DFT results

transition-state theory on rev-vdW-DF2//r2SCAN+rVV10 run on amorphous Si3N4 with 4.3 NH2 and 4.3 NH per nm², methanesulfonic acid adsorbed, 1.16 nm² cell (remark: not checked against measurements; one patch of a glass that a learned potential made; the slab has a lower form) finished: Arrhenius activation energy of molecular desorption (250 °C) = 0.95 eV, log10 of the rate constant of molecular desorption in s⁻¹ (150 °C) = 6.1, log10 of the rate constant of molecular desorption in s⁻¹ (250 °C) = 8.3, log10 of the rate constant of molecular desorption in s⁻¹ (350 °C) = 9.8, log10 of the rate constant of molecular desorption in s⁻¹ (450 °C) = 10.8
transition-state theory on HSE06-D3(BJ)//r2SCAN+rVV10 run on methylated amorphous SiO2 (a model of SiOCH), with 2.8 Si-CH3 and 1.4 OH per nm², RuO4 adsorbed on a full inhibitor layer of (dimethylamino)trimethylsilane (bound by SiMe3(NMe2) + H* → SiC3H9* + C2H7N; 0.7 per nm²), 1.45 nm² cell (remark: not checked against measurements; one patch of a glass that a learned potential made; the slab may have a lower form; with estimated vibrations) finished: Arrhenius activation energy of molecular desorption (250 °C) = 0.57 eV, log10 of the rate constant of molecular desorption in s⁻¹ (150 °C) = 8.5, log10 of the rate constant of molecular desorption in s⁻¹ (250 °C) = 9.9, log10 of the rate constant of molecular desorption in s⁻¹ (350 °C) = 10.7
transition-state theory on r2SCAN+rVV10 run on bare Ru(0001) slab, isopropoxodimethylaluminium adsorbed, in-plane cell area 1.01 nm² finished: Arrhenius activation energy of molecular desorption (250 °C) = 2.56 eV, log10 of the prefactor of molecular desorption in s⁻¹ (250 °C) = 20.0, log10 of the rate constant of molecular desorption in s⁻¹ (150 °C) = -10.5, log10 of the rate constant of molecular desorption in s⁻¹ (250 °C) = -4.7, log10 of the rate constant of molecular desorption in s⁻¹ (350 °C) = -0.7, log10 of the rate constant of molecular desorption in s⁻¹ (450 °C) = 2.1
transition-state theory on optB88-vdW//r2SCAN+rVV10 run on bare Mo(110) slab, bis(acetylacetonato)dioxomolybdenum adsorbed on a full inhibitor layer of butanethiol (bound by BuSH → C4H9S* + ½ H2; 5.9 per nm²), less one molecule per cell,, in-plane cell area 1.54 nm² (remark: not checked against measurements; with estimated vibrations) finished: Arrhenius activation energy of molecular desorption (250 °C) = 0.88 eV, log10 of the rate constant of molecular desorption in s⁻¹ (150 °C) = 8.1, log10 of the rate constant of molecular desorption in s⁻¹ (250 °C) = 10.1, log10 of the rate constant of molecular desorption in s⁻¹ (350 °C) = 11.4
transition-state theory on optB88-vdW//r2SCAN+rVV10 run on pristine TiN(100), methanesulfonic acid adsorbed, in-plane cell area 1.16 nm² (remark: not checked against measurements) finished: Arrhenius activation energy of molecular desorption (250 °C) = 0.83 eV, log10 of the rate constant of molecular desorption in s⁻¹ (150 °C) = 7.1, log10 of the rate constant of molecular desorption in s⁻¹ (250 °C) = 9.1, log10 of the rate constant of molecular desorption in s⁻¹ (350 °C) = 10.3, log10 of the rate constant of molecular desorption in s⁻¹ (450 °C) = 11.2
transition-state theory on optB88-vdW//r2SCAN+rVV10 run on bare W(110) slab, bis(2,4-dimethylpentadienyl)ruthenium adsorbed, in-plane cell area 1.13 nm² (remark: not checked against measurements; crowded by its periodic images; the adsorbed molecule has a nearly broken bond) finished: Arrhenius activation energy of molecular desorption (250 °C) = 4.46 eV, log10 of the rate constant of molecular desorption in s⁻¹ (150 °C) = -34.1, log10 of the rate constant of molecular desorption in s⁻¹ (250 °C) = -23.9, log10 of the rate constant of molecular desorption in s⁻¹ (350 °C) = -17.1, log10 of the rate constant of molecular desorption in s⁻¹ (450 °C) = -12.1
transition-state theory on optB88-vdW//r2SCAN+rVV10 run on amorphous HfO2 with 6.7 OH per nm², bis(ethylcyclopentadienyl)ruthenium adsorbed on a full inhibitor layer of 3-hexyne (bound by hexyne + H* → C6H11*; 2.5 per nm²), 1.19 nm² cell (remark: not checked against measurements; one patch of a glass that a learned potential made; with estimated vibrations) finished: Arrhenius activation energy of molecular desorption (250 °C) = 0.86 eV, log10 of the rate constant of molecular desorption in s⁻¹ (150 °C) = 7.9, log10 of the rate constant of molecular desorption in s⁻¹ (250 °C) = 9.9, log10 of the rate constant of molecular desorption in s⁻¹ (350 °C) = 11.2